DFT (r2SCAN) run on SnGe₅SeTe₅ (space group Cm), uniaxial [001] strain of -3% (remark: doubtful: the gap is so narrow that the bands may be inverted) finished: hole conductivity effective mass (directional harmonic mean) = 0.185 m_e
DFT-PBEsol run on Cs₂NbCl₄I₂ (space group I4/mmm) finished: formation energy from the elements = -1.53 eV/atom
SCAN run on Y₂TaNbO₈ (space group P2) finished: hole conductivity effective mass (directional harmonic mean) = 1.816 m_e
hybrid DFT (HSE06) run on Ca₂AlGaN₂ (space group P4mm), cell parameters taken from Ca₂InGaN₂ finished: calculated VBM–CBM gap = 0.00 eV
rVV10 run on C17H22B10 (space group P-1), at 0.5 GPa finished: lowest Γ-point phonon frequency excluding acoustic modes (imaginary reported as negative) = 47.38 cm^-1
hybrid DFT (HSE06) run on Mg₄Pt₂Ag (space group R3̄m), -2.4% biaxial strain parallel to (0001), zero out-of-plane strain finished: calculated VBM–CBM gap = 0.00 eV
MACE-MPA-0 (machine-learned potential) run on LaEuNi₂O₆ (space group P4/mmm) finished: volume = 11.5 A^3/atom
GFN1-xTB (tight binding) run on In2PAs (space group P-3m1) (remark: doubtful: it relaxed to a cell whose proportions differ from the given one's by over 8%) finished: volume = 19.8 A^3/atom